individual ruthenium atom adsorbed on Co(0001) with 1/4 ML of ruthenium embedded in the first atomic layer by r2SCAN+rVV10 (remark: this method missed its lab check on metal adatoms; the added element's arrangement is assumed) → atomic adsorption energy with respect to the isolated atom (negative means binding) -5.075 eV
single Ru adatom on a 2-ML pseudomorphic Rh film on Ru(0001) by GGA-PBEsol (remark: the same calculation in r2SCAN+rVV10 missed its lab check on metal adatoms; functionals disagree on its spin; the added element's arrangement is assumed) → atomic adsorption energy with respect to the isolated atom (negative means binding) -5.822 eV
single Cu adatom on Cu(100) with 25% of the surface-layer atoms replaced by Ir by r2SCAN+rVV10 (remark: this method missed its lab check on metal adatoms; the adatom is partly embedded, or the surface buckles under it; the added element's arrangement is assumed) → atomic adsorption energy with respect to the isolated atom (negative means binding) -3.993 eV
individual cobalt atom adsorbed on Mo(110) with 1/4 ML of cobalt embedded in the first atomic layer by RPBE (remark: the same calculation in r2SCAN+rVV10 missed its lab check on metal adatoms; the added element's arrangement is assumed) → atomic adsorption energy with respect to the isolated atom (negative means binding) -3.997 eV
single Ru adatom on the W_0.75Ni_0.25 top layer of W(110) by GGA-PBEsol (remark: the same calculation in r2SCAN+rVV10 missed its lab check on metal adatoms; the added element's arrangement is assumed) → atomic adsorption energy with respect to the isolated atom (negative means binding) -7.569 eV